Task: estimate the DD-PBE0 on HSE06 geometries result for Ru(Al) in α-Al2O3 (charge +2, spin 3/2, about C3 symmetry, nucleus: Ru with 6 O at 1.89 to 1.96 Å, part of the defect and with the most spin) (remark: transition-metal guests' couplings missed their lab check; the orbital term is left out, and may be large).
Answer: one third of the trace of the ¹⁰¹Ru hyperfine tensor 78.0 MHz and ¹⁰¹Ru uniaxial hyperfine parameter (A∥ − A_iso)/2 -0.25 MHz